Calculated properties

Ag₅Na₇O₁₆Sb₄ (No. 3); PBEsol (remark: doubtful: the cell and its end members may not have kept one structure); formation energy referenced to the P4122 phases of Ag₃SbO₄ and Na₃SbO₄ -21.53 meV per atom